First-principles data

crystal, space group, method, ⟨q_Bader⟩(Li) [e], ⟨q_Bader⟩(Al) [e]
Al2 Li3, R-3m, r²SCAN, 0.84, -1.26